* H2O on Ru(0001) with 1.3 dmpd nm⁻² preadsorbed, 1.59 nm² cell, dmpd: 2,4-dimethylpentadienyl: rev-vdW-DF2 (remark: this method missed its lab check on clean surfaces; the clean surface's cell may differ in width) change in adsorption energy from the clean surface (positive if weaker) 0.09 eV
* MoO2(acac)2 adsorbed on Mo(110) precovered with 14.3 Al per nm², 1.75 nm² cell, acac: acetylacetonate: r²SCAN+rVV10//rev-vdW-DF2 (remark: the same calculation in rev-vdW-DF2 missed its lab check on clean surfaces; an adsorbed state may be short-lived) change in adsorption energy from the clean surface (positive if weaker) 0.67 eV